Computed values

[r²SCAN+D4] BiSbTe3 (space group R-3m), isolated sheet, 2 layers thick: computed band gap = 0.65 eV